DFT results

When Bi2Se3 (No. 62) ((010) in-plane biaxial strain of -4.5%, no out-of-plane cell relaxation) is calculated with DFT-LDA, the conduction-band effective mass is 0.25 mₑ. Measurements on unstrained Bi2Se3 (R-3m) find an electron mass of 0.16 m_e (density-of-states, from transport, extrapolated to band edge).
When a free-standing 2D crystal of BiInSb4Te9 (in-plane strain: -0.8%, biaxial) is calculated with DFT (PBEsol), the conduction-band effective mass is 0.50 mₑ.
We ran rSCAN on ordered CdS0.2Se0.8 (No. 160) (+1% equibiaxial strain in (001)) and found that its conduction-band effective mass is 0.10 mₑ.
When ordered W0.5Mo0.5O3 (No. 35) (under 3 GPa) is calculated with DFT (PBE) (remark: doubtful), the conduction-band effective mass is 0.41 mₑ.
When ordered In0.2Ga0.2Al0.6P (No. 44) (-2.4% equibiaxial strain in (010)) is calculated with PBE+D4, the conduction-band effective mass is 0.37 mₑ.
When PbZnSeTe (No. 160) is calculated with DFT-LDA (remark: doubtful: the gap is so narrow that the bands may be inverted), the conduction-band effective mass is 0.37 mₑ.
We ran DFT (r2SCAN) on ordered Sn0.5Si0.5C (No. 187) and found that its conduction-band effective mass is 0.34 mₑ.
When GeSi5N8 (I-4) (-0.75% uniaxial strain along [110]) is calculated with GFN1-xTB (tight binding), the conduction-band effective mass is 0.93 mₑ.
We ran DFT (PBE) on SnPbTi2O6 (No. 99) (remark: doubtful) and found that its conduction-band effective mass is 1.08 mₑ.
We ran LAK on AlB5N6 (No. 8) (remark: doubtful) and found that its conduction-band effective mass is 0.52 mₑ.
When Na3V6N11 (No. 100) (under 4 GPa) is calculated with DFT-LDA, the conduction-band effective mass is 1.38 mₑ.
When Mg4CdS5 (I-4m2) is calculated with DFT (PBEsol), the conduction-band effective mass is 0.25 mₑ.
When ordered NaTa0.5Nb0.5O3 (No. 38) is calculated with revPBE, the conduction-band effective mass is 2.42 mₑ.
We ran optB88-vdW on ordered Cd0.5Zn0.5Se (No. 164) and found that its conduction-band effective mass is 0.10 mₑ.
We ran DFT-LDA on Al2InGaO6 (P-3m1) and found that its conduction-band effective mass is 0.29 mₑ.
When Ag2Si2O5 (No. 3) is calculated with DFT (r2SCAN), the conduction-band effective mass is 0.57 mₑ.